Simulation summary

tetragonal ordered In0.2Ga0.8As [I-4], (100)-oriented surface, 18.2 Å film by HSE06 hybrid DFT => ionization potential 5.3 eV
orthorhombic NaSbSeTe [Pmn21] by PBE+D3(BJ) => ΔHf -0.5 eV atom⁻¹
monoclinic Ti2W3 [C2/m], (100)-oriented surface, 19.3 Å film by DFT (PBEsol) => γ_surf 3.5 J/m^2
monoclinic HfO2 [P21/c] by PBE0@PBE => calculated bandgap energy 6.6 eV; vs measured: band gap = 6.0 eV (monoclinic, approximate)